Relaxed structures from a DFT study of these cases:
- Ge on Ga's site with added H near the interface of Si3N4 on the polar faces of GaN
- Ge on Ga's site near the interface of Si3N4 on the polar faces of GaN

They can include metastable forms and reference structures, such as a clean host or a free molecule. Learned potentials proposed many of the starting structures, and made any amorphous part.

A periodic cell (Ga74GeH22N146Si50, charge +2), relaxed in r2SCAN:
293
Lattice="11.4786 0 0 -0.4415 11.4701 0 -0.2932 -0.2245 23.9293" pbc="T T T"
H 7.194 10.307 0.023
N 10.148 1.235 0.441
N 0.025 6.634 0.542
N 9.173 4.407 0.682
N 6.977 1.969 0.805
N 3.83 2.715 0.838
N 0.752 3.57 0.836
N 6.121 4.985 0.762
N 2.158 8.862 0.832
N 10.53 9.638 0.776
N 4.293 11.094 0.786
N 1.675 0.438 0.863
N 3.048 5.784 0.872
N 8.293 7.359 0.925
N 5.254 8.084 0.895
N 7.399 10.406 1.008
Ga 8.725 2.506 1.226
Ga 0.387 1.687 1.345
Ga 10.123 7.841 1.329
Ga 9.215 10.973 1.285
Ga 6.515 0.277 1.443
Ga 3.368 0.906 1.447
Ga 5.678 3.179 1.398
Ga 2.576 4.088 1.446
Ga 10.938 4.885 1.399
Ga 7.835 5.563 1.448
Ga 4.746 6.266 1.401
Ga 1.773 7.035 1.355
Ga 0.83 10.184 1.373
Ga 3.907 9.342 1.489
Ga 6.988 8.617 1.552
N 0.336 1.753 3.341
N 8.774 2.516 3.256
N 10.949 4.85 3.325
N 10.092 7.855 3.305
N 9.203 10.935 3.28
N 6.519 0.2 3.407
N 3.462 0.951 3.411
N 5.636 3.266 3.368
N 2.566 4.008 3.396
N 7.861 5.556 3.378
N 4.806 6.322 3.382
N 1.682 7.097 3.355
N 3.897 9.368 3.417
N 0.804 10.127 3.365
N 6.991 8.615 3.465
Ga 10.056 1.24 3.939
Ga 6.995 2.004 3.939
Ga 0.791 3.539 3.947
Ga 10.516 9.652 3.943
Ga 1.667 0.458 3.954
Ga 3.887 2.738 4.017
Ga 9.197 4.274 3.96
Ga 6.089 5.033 4.007
Ga 3.018 5.811 3.96
Ga -0.065 6.614 3.997
Ga 8.34 7.338 4.002
Ga 5.218 8.085 4.046
Ga 2.112 8.866 4.01
Ga 7.442 10.429 3.987
Ga 4.331 11.16 4.049
N 10.038 1.221 5.917
N 6.984 1.992 5.925
N 0.794 3.56 5.907
N 9.201 4.278 5.924
N 3.013 5.807 5.94
N 10.521 9.657 5.931
N 1.65 0.479 5.974
N 3.88 2.736 5.986
N 6.102 5.03 5.959
N -0.081 6.604 5.962
N 8.338 7.349 5.962
N 5.216 8.097 5.991
N 2.116 8.887 5.982
N 7.446 10.414 5.96
N 4.326 11.162 6.01
Ga 0.307 1.793 6.454
Ga 7.869 5.552 6.547
Ga 6.552 0.215 6.575
Ga 3.423 0.961 6.605
Ga 8.731 2.503 6.562
Ga 5.653 3.244 6.583
Ga 2.563 4.028 6.577
Ga 10.957 4.812 6.564
Ga 4.775 6.297 6.585
Ga 1.705 7.082 6.57
Ga 10.092 7.891 6.569
Ga 6.991 8.624 6.561
Ga 3.889 9.369 6.601
Ga 0.795 10.163 6.575
Ga 9.206 10.912 6.564
H 1.097 1.359 8.49
N 0.244 1.908 8.456
N 8.753 2.486 8.527
N 5.648 3.22 8.545
N 10.965 4.835 8.524
N 7.877 5.565 8.491
N 4.788 6.278 8.539
N 1.716 7.051 8.522
N 6.995 8.625 8.514
N 6.581 0.188 8.551
N 3.438 0.923 8.598
N 2.572 3.997 8.55
N 10.119 7.972 8.574
N 3.884 9.348 8.555
N 0.773 10.096 8.632
N 9.272 10.867 8.585
Ga 9.194 4.301 9.123
Ga -0.051 6.605 9.145
Ga 8.309 7.345 9.122
Ga 5.236 8.062 9.141
Ga 10.054 1.228 9.198
Ga 6.987 1.983 9.191
Ga 3.887 2.739 9.242
Ga 0.819 3.612 9.241
Ga 6.123 5.005 9.155
Ga 3.03 5.772 9.196
Ga 2.174 8.754 9.239
Ga 7.441 10.374 9.197
Ga 4.393 11.111 9.181
Ge 10.538 9.67 9.299
Ga 2.041 0.081 9.551
N 9.202 4.331 11.042
N 8.342 7.361 11.026
N 10.076 1.226 11.122
N 6.143 4.969 11.105
N 3.012 5.781 11.138
N -0.051 6.619 11.055
N 5.249 8.034 11.073
N 4.276 11.082 11.119
N 6.999 1.951 11.153
N 3.896 2.73 11.19
N 0.831 3.514 11.223
N 2.155 8.811 11.186
N 10.549 9.713 11.243
N 7.432 10.382 11.153
N 1.742 0.371 11.369
Ga 6.484 0.153 11.73
Ga 8.775 2.562 11.7
Ga 10.956 4.854 11.668
Ga 7.868 5.607 11.724
Ga 4.803 6.237 11.714
Ga 10.082 7.849 11.731
Ga 6.998 8.57 11.711
Ga 5.676 3.208 11.794
Ga 1.686 7.015 11.834
Ga 3.95 9.264 11.778
Ga 0.349 1.713 11.854
Ga 2.611 4.039 11.942
Ga 9.103 11.006 11.894
Ga 3.536 0.962 11.955
Ga 0.949 10.032 12.102
H 0.232 1.495 13.382
H 3.721 1.093 13.511
N 8.966 2.941 13.542
N 6.116 -0.001 13.553
N 10.802 5.194 13.586
N 8.098 5.773 13.628
N 5.023 6.091 13.601
N 10.009 7.827 13.616
N 6.99 8.274 13.589
N 1.41 7.109 13.739
N 4.065 8.671 13.747
N 2.96 4.267 13.8
N 9.05 -0.031 13.916
N 5.594 3.121 13.872
H -0.007 4.53 14.017
N 1.562 9.783 13.973
H 6.564 3.38 14.093
Si 9.159 4.565 14.088
H 4.266 9.601 14.149
Si 8.409 7.419 14.155
Si 5.506 7.596 14.206
Si -0.211 6.83 14.274
Si 4.565 4.64 14.368
H 0.463 2.645 14.465
Si 2.396 8.304 14.502
H 9.348 10.95 14.484
Si 5.637 1.325 14.611
Si 6.978 11.153 14.621
Si 8.861 1.708 14.712
N 0.559 3.399 15.146
N 7.292 1.355 15.282
Si 2.183 3.898 15.276
Si 0.9 10.585 15.27
N 1.535 0.792 15.498
N 9.208 4.31 15.748
N 10.676 10.633 15.678
N 3.379 2.729 15.845
N 4.676 0.452 15.906
N 10.119 1.825 15.899
N 5.703 7.638 15.909
N 8.479 7.853 15.853
N 6.601 10.159 15.927
N -0.383 6.781 16.012
N 4.716 4.825 16.091
Si 10.625 3.45 16.18
N 2.814 8.026 16.174
Si -0.089 0.792 16.291
Si 3.032 1.168 16.282
H 9.033 5.089 16.37
N 1.959 5.25 16.395
Si 7.048 8.576 16.453
Si 9.81 7.574 16.906
Si 4.386 7.914 16.912
N 1.293 10.008 16.896
Si 5.284 10.852 16.931
Si 4.546 3.333 16.99
H 6.448 2.068 17.088
Si 3.451 5.385 17.21
Si 0.507 5.742 17.16
Si -0.361 10.183 17.306
N 4.253 9.566 17.527
N 11.082 4.2 17.615
Si 2.518 9.156 17.616
N 5.702 2.354 17.727
H 6.815 6.033 17.839
N 2.597 1.341 17.924
N 10.303 8.903 17.943
N -0.136 0.304 18.005
N 9.401 6.419 18.087
N 4.071 6.687 18.107
N 6.857 0.109 18.177
N 3.496 3.99 18.197
N 7.09 8.756 18.159
H 2.066 0.594 18.346
N 0.609 6.741 18.588
H 8.731 2.131 18.683
Si 7.929 5.978 18.799
Si 2.674 2.718 18.939
Si 7.376 10.35 18.889
N 9.65 2.194 19.112
Si 10.065 3.875 19.057
Si 5.913 1.262 19.162
N 8.359 4.413 19.34
N 2.112 8.841 19.341
Si 10.365 0.674 19.421
Si 10.57 6.501 19.376
N 8.984 10.661 19.503
Si 6.505 8.113 19.727
Si 10.112 9.285 19.651
Si 4.281 6.265 19.835
Si 1.609 7.258 19.946
N 4.979 -0.082 19.957
N 1.303 3.016 19.967
N 3.823 2.284 20.115
N 10.934 4.967 20.077
N 5.43 4.889 20.17
N 2.568 5.849 20.273
N 7.501 6.848 20.251
N 9.9 7.759 20.32
N 4.896 7.913 20.279
N 6.643 9.742 20.324
N 6.406 2.46 20.377
Si 7.116 4.027 20.439
N 2.143 0.31 20.508
Si 1.131 4.644 20.614
N -0.026 9.879 20.602
Si 1.719 10.055 20.59
Si 3.777 0.727 20.798
Si 4.899 3.354 20.758
Si 4.782 9.722 20.812
N 10.989 0.928 21.135
Si 1.13 1.587 21.055
H -0.387 10.692 21.118
Si 8.695 7.363 21.474
H 0.167 8.227 21.522
N 0.707 7.362 21.563
N 3.137 9.867 21.685
Si 7.263 10.084 21.923
N 8.362 0.278 22.142
N 7.358 4.298 22.177
N 0.777 4.824 22.325
N 8.209 8.737 22.33
N 4.511 3.631 22.414
N 9.547 6.02 22.364
N 5.531 10.137 22.415
H 7.553 0.827 22.459
N 4.075 0.932 22.476
Si 9.798 1.256 22.487
N 1.669 2.29 22.542
N 10.115 3.03 22.518
H 5.487 6.123 22.564
Si -0.163 6.232 22.642
Si 8.964 4.394 22.831
Si 5.78 4.724 22.935
Si 3.423 2.4 23.042
Si 0.375 3.347 23.038
Si 4.049 10.821 22.96
H 1.926 8.636 23.739
H 10.17 9.393 23.682
H 7.943 7.295 23.842
H 4.999 7.919 23.804

A periodic cell (Ga74GeH22N146Si50), relaxed in r2SCAN:
293
Lattice="11.4786 0 0 -0.4415 11.4701 0 -0.2932 -0.2245 23.9293" pbc="T T T"
H 7.21 10.279 0.02
N 10.162 1.229 0.432
N 0.039 6.622 0.544
N 9.186 4.407 0.685
N 1.695 0.429 0.823
N 6.987 1.959 0.787
N 3.84 2.717 0.838
N 0.765 3.564 0.834
N 6.131 4.979 0.769
N 2.175 8.848 0.826
N 10.541 9.626 0.764
N 4.309 11.083 0.783
N 3.057 5.774 0.877
N 8.294 7.354 0.923
N 5.266 8.077 0.911
N 7.413 10.396 1.002
Ga 8.731 2.501 1.241
Ga 0.409 1.673 1.346
Ga 10.131 7.827 1.328
Ga 9.23 10.964 1.294
Ga 3.381 0.899 1.444
Ga 5.693 3.167 1.411
Ga 10.954 4.866 1.427
Ga 4.752 6.259 1.426
Ga 1.785 7.028 1.378
Ga 0.847 10.177 1.365
Ga 6.536 0.269 1.456
Ga 2.582 4.082 1.475
Ga 7.846 5.559 1.463
Ga 3.915 9.336 1.505
Ga 7 8.615 1.578
N 8.787 2.515 3.244
N 0.362 1.735 3.314
N 10.973 4.82 3.347
N 10.104 7.818 3.283
N 0.82 10.119 3.333
N 9.225 10.933 3.268
N 6.549 0.191 3.409
N 3.5 0.949 3.382
N 5.657 3.261 3.369
N 2.568 3.998 3.417
N 7.873 5.548 3.384
N 4.814 6.317 3.397
N 1.693 7.092 3.366
N 3.906 9.363 3.425
N 7.007 8.616 3.482
Ga 10.531 9.625 3.922
Ga 1.702 0.449 3.951
Ga 10.086 1.243 3.952
Ga 7.015 1.996 3.96
Ga 3.905 2.732 4.028
Ga 0.803 3.486 4.018
Ga 9.211 4.264 3.981
Ga 6.102 5.028 4.024
Ga 3.021 5.804 3.993
Ga -0.051 6.591 4.017
Ga 8.354 7.331 4.018
Ga 2.11 8.872 4.044
Ga 7.482 10.432 4.03
Ga 5.229 8.086 4.07
Ga 4.356 11.157 4.059
N 10.512 9.559 5.847
N 1.771 0.474 5.89
N 10.044 1.272 5.882
N 6.995 1.991 5.934
N 9.209 4.283 5.936
N 3.91 2.752 5.981
N 0.802 3.465 5.974
N 6.112 5.034 5.969
N 3.014 5.804 5.96
N -0.065 6.555 5.975
N 8.334 7.334 5.97
N 5.225 8.102 6.006
N 2.097 8.904 6
N 7.512 10.424 5.99
N 4.375 11.154 6.006
Ga 6.593 0.2 6.598
Ga 3.474 0.966 6.601
Ga 0.361 1.619 6.642
Ga 8.753 2.498 6.565
Ga 5.671 3.245 6.593
Ga 2.561 4.009 6.599
Ga 10.987 4.755 6.589
Ga 7.879 5.548 6.564
Ga 4.78 6.3 6.599
Ga 1.708 7.099 6.593
Ga 10.102 7.854 6.563
Ga 7.013 8.642 6.575
Ga 3.876 9.377 6.612
Ga 0.717 10.232 6.618
Ga 9.348 10.937 6.613
H -0.07 -0.069 7.278
N 8.77 2.473 8.536
N 7.891 5.56 8.508
N 1.723 7.075 8.544
N 6.989 8.614 8.528
N 6.554 0.183 8.572
N 3.436 0.948 8.575
N 5.671 3.226 8.552
N 2.584 4.013 8.566
N 10.99 4.801 8.551
N 4.793 6.28 8.552
N 10.124 7.958 8.574
N 3.884 9.351 8.561
N 0.402 1.765 8.654
N 0.791 10.093 8.686
N 9.211 10.844 8.666
Ga 9.211 4.285 9.129
Ga -0.038 6.592 9.145
Ga 8.319 7.348 9.126
Ga 5.227 8.072 9.141
Ga 10.107 1.226 9.21
Ga 6.999 1.969 9.19
Ga 3.895 2.737 9.216
Ga 6.131 5.008 9.159
Ga 3.023 5.785 9.2
Ga 7.413 10.37 9.218
Ga 4.316 11.135 9.179
Ga 1.698 0.453 9.3
Ga 0.842 3.531 9.262
Ga 2.153 8.823 9.253
Ge 10.546 9.676 9.289
N 8.344 7.366 11.039
N 9.201 4.331 11.056
N 6.144 4.975 11.113
N -0.053 6.625 11.064
N 5.247 8.036 11.081
N 4.273 11.086 11.12
N 10.064 1.234 11.153
N 6.996 1.952 11.163
N 3.896 2.745 11.176
N 3.01 5.79 11.15
N 2.161 8.81 11.206
N 10.547 9.716 11.25
N 7.412 10.38 11.184
N 1.715 0.418 11.287
N 0.832 3.528 11.267
Ga 6.466 0.153 11.727
Ga 8.772 2.56 11.707
Ga 10.961 4.858 11.666
Ga 7.871 5.609 11.721
Ga 4.8 6.242 11.711
Ga 10.088 7.864 11.732
Ga 6.993 8.571 11.716
Ga 5.668 3.208 11.777
Ga 1.685 7.03 11.833
Ga 3.946 9.274 11.767
Ga 3.492 0.958 11.877
Ga 0.352 1.711 11.871
Ga 2.61 4.044 11.936
Ga 9.1 11.004 11.87
Ga 0.962 10.095 12.014
H 0.203 1.511 13.406
H 3.761 1.112 13.456
N 6.101 -0.013 13.557
N 8.948 2.948 13.557
N 10.793 5.202 13.595
N 8.09 5.776 13.636
N 5.019 6.093 13.607
N 10.003 7.829 13.626
N 6.986 8.275 13.602
N 1.406 7.115 13.75
N 2.958 4.269 13.806
N 4.064 8.673 13.755
N 9.031 -0.02 13.933
N 5.583 3.124 13.871
H -0.012 4.539 14.013
N 1.563 9.802 13.96
H 6.557 3.372 14.088
Si 9.153 4.569 14.091
H 4.27 9.609 14.141
Si 8.405 7.419 14.155
Si 5.5 7.599 14.205
Si -0.215 6.836 14.272
Si 4.563 4.64 14.363
H 0.45 2.656 14.453
Si 2.388 8.325 14.49
H 9.329 10.956 14.487
Si 5.601 1.32 14.585
Si 6.962 11.162 14.622
Si 8.84 1.708 14.715
N 0.554 3.395 15.153
N 7.263 1.362 15.281
Si 2.179 3.898 15.273
Si 0.896 10.59 15.256
N 1.526 0.797 15.506
N 10.672 10.637 15.68
N 9.205 4.321 15.757
N 4.66 0.448 15.91
N 10.102 1.828 15.91
N 3.371 2.728 15.852
N 5.699 7.637 15.914
N 8.476 7.855 15.859
N 6.593 10.163 15.931
N -0.384 6.785 16.018
N 4.716 4.822 16.093
Si 10.618 3.452 16.178
N 2.808 8.033 16.175
Si -0.098 0.797 16.285
Si 3.024 1.167 16.284
H 9.048 5.109 16.371
N 1.958 5.248 16.4
Si 7.043 8.579 16.449
Si 9.809 7.579 16.905
Si 4.38 7.918 16.909
N 1.292 10.018 16.896
Si 5.276 10.855 16.927
Si 4.543 3.331 16.986
H 6.431 2.053 17.071
Si 3.453 5.384 17.208
Si 0.506 5.745 17.157
Si -0.36 10.19 17.303
N 4.252 9.568 17.535
N 11.079 4.202 17.616
Si 2.514 9.159 17.609
N 5.701 2.351 17.723
H 6.817 6.037 17.842
N 2.595 1.341 17.93
N 10.307 8.909 17.945
N -0.139 0.309 18.006
N 9.402 6.426 18.092
N 4.068 6.688 18.106
N 6.859 0.111 18.177
N 3.5 3.991 18.201
N 7.093 8.758 18.159
H 2.055 0.599 18.348
N 0.61 6.741 18.591
H 8.742 2.131 18.664
Si 7.931 5.982 18.801
Si 2.676 2.72 18.94
Si 7.378 10.352 18.886
N 9.649 2.197 19.118
Si 10.066 3.878 19.056
Si 5.918 1.266 19.158
N 8.36 4.416 19.34
N 2.111 8.842 19.34
Si 10.368 0.678 19.423
Si 10.573 6.503 19.377
N 8.985 10.664 19.506
Si 6.509 8.116 19.727
Si 10.116 9.289 19.651
Si 4.283 6.267 19.831
Si 1.611 7.26 19.947
N 4.982 -0.074 19.955
N 1.302 3.018 19.965
N 3.82 2.29 20.122
N 10.935 4.968 20.078
N 5.434 4.893 20.167
N 2.571 5.851 20.274
N 7.505 6.852 20.253
N 9.906 7.763 20.321
N 4.9 7.915 20.276
N 6.646 9.746 20.322
N 6.407 2.466 20.373
Si 7.121 4.03 20.443
N 2.147 0.312 20.511
Si 1.131 4.644 20.615
N -0.023 9.882 20.603
Si 1.723 10.057 20.59
Si 3.781 0.731 20.802
Si 4.901 3.36 20.759
Si 4.786 9.729 20.809
N 10.993 0.93 21.136
Si 1.134 1.59 21.057
H -0.383 10.696 21.118
Si 8.702 7.366 21.476
H 0.171 8.226 21.526
N 0.712 7.361 21.564
N 3.143 9.87 21.68
Si 7.267 10.091 21.921
N 8.365 0.283 22.141
N 7.367 4.299 22.179
N 0.782 4.824 22.322
N 8.213 8.743 22.32
N 4.52 3.633 22.414
N 9.555 6.022 22.365
N 5.535 10.14 22.407
H 7.565 0.82 22.5
N 4.082 0.933 22.477
Si 9.805 1.256 22.501
N 1.68 2.297 22.537
N 10.125 3.032 22.517
H 5.497 6.116 22.567
Si -0.153 6.231 22.655
Si 8.974 4.394 22.841
Si 5.789 4.719 22.95
Si 3.431 2.402 23.049
Si 0.385 3.348 23.044
Si 4.057 10.821 22.966
H 1.951 8.61 23.734
H 10.174 9.383 23.672
H 7.93 7.286 23.843
H 5.015 7.908 23.821

A periodic cell (Ga74GeH22N146Si50, charge +1, net moment 1 μB), relaxed in r2SCAN:
293
Lattice="11.4786 0 0 -0.4415 11.4701 0 -0.2932 -0.2245 23.9293" pbc="T T T"
H 7.225 10.291 0.024
N 10.161 1.229 0.441
N 0.036 6.624 0.546
N 9.186 4.402 0.688
N 1.689 0.43 0.848
N 6.992 1.962 0.802
N 3.84 2.712 0.84
N 0.764 3.564 0.838
N 6.133 4.978 0.767
N 2.171 8.851 0.829
N 10.539 9.629 0.778
N 4.306 11.087 0.784
N 3.058 5.773 0.875
N 8.302 7.351 0.928
N 5.266 8.076 0.899
N 7.415 10.398 1.011
Ga 8.738 2.498 1.241
Ga 0.403 1.678 1.349
Ga 10.134 7.831 1.335
Ga 9.23 10.968 1.299
Ga 6.53 0.27 1.446
Ga 3.379 0.9 1.447
Ga 5.692 3.17 1.405
Ga 10.952 4.871 1.418
Ga 4.755 6.258 1.413
Ga 1.784 7.026 1.364
Ga 0.844 10.176 1.371
Ga 2.584 4.081 1.463
Ga 7.846 5.556 1.458
Ga 3.918 9.335 1.491
Ga 7 8.611 1.561
N 0.357 1.738 3.332
N 8.794 2.505 3.264
N 10.969 4.828 3.343
N 10.105 7.835 3.304
N 9.22 10.933 3.287
N 6.537 0.192 3.405
N 3.482 0.945 3.4
N 5.655 3.258 3.37
N 2.571 3.997 3.41
N 7.875 5.546 3.383
N 4.816 6.314 3.388
N 1.693 7.087 3.358
N 3.909 9.36 3.415
N 0.817 10.117 3.353
N 7.004 8.609 3.471
Ga 10.529 9.637 3.939
Ga 1.688 0.448 3.957
Ga 10.088 1.236 3.967
Ga 7.013 1.994 3.952
Ga 3.903 2.731 4.024
Ga 0.804 3.504 3.992
Ga 9.211 4.263 3.977
Ga 6.102 5.025 4.017
Ga 3.026 5.802 3.977
Ga -0.051 6.596 4.011
Ga 8.352 7.329 4.012
Ga 2.122 8.859 4.016
Ga 7.46 10.425 4.001
Ga 5.229 8.079 4.055
Ga 4.347 11.154 4.051
N 1.716 0.458 5.936
N 10.076 1.234 5.935
N 7.004 1.984 5.931
N 9.215 4.272 5.935
N 3.021 5.801 5.949
N 10.523 9.617 5.904
N 3.904 2.741 5.98
N 0.809 3.503 5.956
N 6.115 5.029 5.963
N -0.067 6.576 5.972
N 8.344 7.339 5.967
N 5.225 8.093 5.994
N 2.125 8.876 5.978
N 7.466 10.411 5.968
N 4.352 11.153 6.001
Ga 6.566 0.206 6.594
Ga 3.461 0.963 6.614
Ga 0.381 1.723 6.609
Ga 8.755 2.493 6.578
Ga 5.673 3.24 6.589
Ga 2.578 4.018 6.597
Ga 10.979 4.778 6.587
Ga 7.882 5.544 6.559
Ga 4.784 6.294 6.596
Ga 1.716 7.079 6.589
Ga 10.102 7.867 6.576
Ga 7.002 8.621 6.571
Ga 3.895 9.369 6.608
Ga 0.797 10.154 6.582
Ga 9.234 10.908 6.579
H -0.04 -0.025 7.408
N 8.765 2.478 8.538
N 5.669 3.227 8.544
N 10.989 4.797 8.544
N 7.889 5.561 8.501
N 4.792 6.28 8.546
N 1.721 7.078 8.536
N 6.992 8.618 8.52
N 6.556 0.184 8.563
N 3.438 0.948 8.576
N 0.394 1.743 8.618
N 2.581 4.011 8.559
N 10.122 7.954 8.575
N 3.882 9.352 8.552
N 0.772 10.111 8.638
N 9.239 10.855 8.617
Ga 9.207 4.291 9.132
Ga -0.036 6.587 9.148
Ga 8.314 7.345 9.128
Ga 5.226 8.071 9.142
Ga 10.094 1.239 9.217
Ga 6.993 1.972 9.194
Ga 3.898 2.741 9.22
Ga 6.13 5.008 9.16
Ga 3.023 5.786 9.202
Ga 2.153 8.825 9.242
Ga 7.415 10.375 9.208
Ga 4.319 11.133 9.182
Ga 1.71 0.455 9.305
Ga 0.841 3.53 9.256
Ge 10.543 9.665 9.29
N 8.342 7.365 11.034
N 10.063 1.232 11.147
N 9.201 4.332 11.053
N 6.142 4.973 11.11
N 3.008 5.79 11.146
N -0.054 6.622 11.059
N 5.246 8.037 11.076
N 4.274 11.085 11.116
N 6.995 1.953 11.159
N 3.895 2.743 11.173
N 2.155 8.816 11.187
N 10.544 9.715 11.234
N 7.42 10.383 11.166
N 1.71 0.414 11.271
N 0.83 3.519 11.251
Ga 6.467 0.155 11.726
Ga 8.769 2.562 11.708
Ga 10.961 4.854 11.667
Ga 7.868 5.609 11.724
Ga 4.799 6.241 11.712
Ga 10.086 7.859 11.73
Ga 6.993 8.572 11.712
Ga 5.666 3.207 11.783
Ga 1.683 7.032 11.83
Ga 3.943 9.274 11.766
Ga 3.488 0.956 11.879
Ga 0.352 1.707 11.87
Ga 2.61 4.042 11.936
Ga 9.099 11.007 11.881
Ga 0.964 10.094 12.02
H 3.707 1.092 13.45
H 0.21 1.497 13.401
N 6.107 -0.003 13.555
N 8.953 2.948 13.553
N 10.797 5.201 13.591
N 8.092 5.777 13.633
N 5.021 6.095 13.603
N 10.005 7.832 13.62
N 6.987 8.278 13.595
N 1.407 7.118 13.742
N 4.064 8.677 13.746
N 2.959 4.271 13.802
N 9.039 -0.024 13.924
N 5.586 3.122 13.871
H -0.01 4.539 14.016
N 1.56 9.804 13.951
H 6.559 3.375 14.086
Si 9.155 4.571 14.091
H 4.268 9.611 14.136
Si 8.406 7.422 14.154
Si 5.501 7.601 14.203
Si -0.213 6.837 14.271
Si 4.563 4.642 14.364
H 0.456 2.653 14.458
Si 2.388 8.325 14.488
H 9.336 10.954 14.485
Si 5.623 1.326 14.6
Si 6.969 11.159 14.62
Si 8.85 1.709 14.714
N 0.556 3.399 15.149
N 7.278 1.36 15.285
Si 2.181 3.9 15.272
Si 0.896 10.592 15.252
N 1.529 0.798 15.503
N 10.673 10.639 15.676
N 3.375 2.732 15.848
N 9.207 4.319 15.754
N 4.668 0.454 15.907
N 10.11 1.829 15.906
N 5.7 7.64 15.909
N 8.477 7.856 15.855
N 6.596 10.163 15.928
N -0.384 6.786 16.014
N 4.717 4.825 16.091
Si 10.622 3.454 16.178
N 2.81 8.035 16.169
Si -0.093 0.797 16.287
Si 3.027 1.17 16.281
H 9.044 5.104 16.372
N 1.959 5.251 16.396
Si 7.045 8.579 16.449
Si 9.809 7.578 16.904
Si 4.381 7.919 16.906
N 1.292 10.015 16.888
Si 5.28 10.856 16.926
Si 4.544 3.334 16.987
H 6.439 2.062 17.079
Si 3.452 5.386 17.207
Si 0.507 5.746 17.157
Si -0.36 10.188 17.299
N 4.252 9.57 17.529
N 11.082 4.203 17.616
Si 2.515 9.161 17.607
N 5.702 2.355 17.725
H 6.816 6.035 17.842
N 2.599 1.342 17.928
N 10.306 8.908 17.942
N -0.137 0.306 18.004
N 9.402 6.425 18.09
N 4.068 6.691 18.104
N 6.859 0.111 18.176
N 3.499 3.993 18.199
N 7.092 8.758 18.158
H 2.064 0.596 18.346
N 0.61 6.742 18.589
H 8.741 2.132 18.67
Si 7.931 5.981 18.8
Si 2.676 2.721 18.939
Si 7.378 10.352 18.886
N 9.652 2.197 19.117
Si 10.068 3.877 19.056
Si 5.918 1.265 19.159
N 8.362 4.416 19.34
N 2.112 8.844 19.338
Si 10.369 0.676 19.421
Si 10.572 6.503 19.376
N 8.986 10.664 19.505
Si 10.116 9.288 19.649
Si 6.508 8.115 19.726
Si 4.283 6.268 19.83
Si 1.611 7.261 19.945
N 4.983 -0.077 19.956
N 1.304 3.018 19.967
N 3.821 2.289 20.12
N 10.936 4.969 20.079
N 5.433 4.893 20.17
N 2.571 5.852 20.274
N 7.505 6.851 20.253
N 9.905 7.762 20.32
N 4.9 7.915 20.276
N 6.647 9.745 20.323
N 6.407 2.464 20.375
Si 7.121 4.028 20.441
N 2.148 0.311 20.51
Si 1.133 4.645 20.615
N -0.023 9.881 20.602
Si 1.723 10.056 20.588
Si 3.781 0.731 20.8
Si 4.901 3.359 20.758
Si 4.786 9.726 20.808
N 10.993 0.929 21.136
Si 1.135 1.59 21.056
H -0.383 10.694 21.119
Si 8.7 7.366 21.475
H 0.17 8.226 21.525
N 0.711 7.362 21.565
N 3.143 9.868 21.681
Si 7.267 10.088 21.922
N 8.367 0.281 22.145
N 7.367 4.296 22.179
N 0.782 4.823 22.325
N 8.213 8.74 22.328
N 4.52 3.631 22.416
N 9.553 6.021 22.368
N 5.536 10.138 22.411
H 7.562 0.826 22.476
N 4.082 0.932 22.477
Si 9.806 1.255 22.494
N 1.678 2.293 22.541
N 10.124 3.029 22.522
H 5.498 6.118 22.568
Si -0.156 6.231 22.649
Si 8.973 4.392 22.838
Si 5.789 4.719 22.943
Si 3.431 2.4 23.046
Si 0.384 3.347 23.043
Si 4.055 10.82 22.961
H 1.94 8.619 23.736
H 10.172 9.386 23.685
H 7.949 7.283 23.846
H 5.014 7.907 23.808
